| Compound | Space group | System | experiment | Method | Result |
|---|---|---|---|---|---|
| Mn5Cl8 | P-3m1, #164 | - | - | r2SCAN+U+rVV10 | ρ 3.16 g/cc; formation energy with respect to competing phases 67 meV per atom |
| Sr3Co(CN)3 | P63/m | - | - | r2SCAN | ρ 3.78 g/cc; formation energy with respect to competing phases -104 meV per atom; E_coh 5.47 eV atom⁻¹ |
| LaTlO2Cl2 | P4mm, #99 | - | - | r2SCAN+rVV10 | ρ 6.79 g/cc; formation energy with respect to competing phases 121 meV per atom; E_coh 4.60 eV atom⁻¹ |
| CdHgB4O8 | P-4, #81 | - | - | r2SCAN | ρ 6.08 g/cc; E_coh 5.54 eV atom⁻¹ |
| Be3As2 | P42/nmc | - | - | r2SCAN+rVV10 | ρ 3.99 g/cc; E_coh 3.73 eV atom⁻¹ |
| FeCuF6 | P21/m, #11 | - | - | r2SCAN | ρ 3.94 g/cc; formation energy with respect to competing phases 10 meV per atom; E_coh 3.88 eV atom⁻¹ |
| Sc3Pd3BeSi2 | P-62m | - | - | r2SCAN | ρ 6.07 g/cc; formation energy with respect to competing phases -12 meV per atom; E_coh 5.07 eV atom⁻¹; density of states at the Fermi level 0.50 per eV per atom |
| W5NbB4 | Pmm2, #25 | without spin polarization | - | r2SCAN | ρ 15.02 g/cc; E_coh 7.48 eV atom⁻¹; density of states at the Fermi level 0.415 per eV per atom |
| W2V2Ta | I4/mmm, #139 | - | - | r2SCAN | ρ 14.18 g/cc; E_coh 6.69 eV atom⁻¹; density of states at the Fermi level 0.88 per eV per atom |
| Sn2NiLi2 | I41/amd, #141 | - | - | r2SCAN | ρ 5.73 g/cc; formation energy with respect to competing phases -3 meV per atom; E_coh 3.20 eV atom⁻¹; density of states at the Fermi level 0.38 per eV per atom |
| PbF4 (lead(IV) fluoride) | I4/mmm, #139 | - | density = 6.7 g/cm³ (293 K), cohesive energy = 3.02 eV per atom (heats of formation) | r2SCAN+rVV10 | ρ 6.64 g/cc; formation energy with respect to competing phases 33 meV per atom; E_coh 3.36 eV atom⁻¹ |
| PbLiBr3 | Cmcm, #63 | - | - | r2SCAN+rVV10 | ρ 5.80 g/cc; formation energy with respect to competing phases -3 meV per atom; E_coh 3.16 eV atom⁻¹ |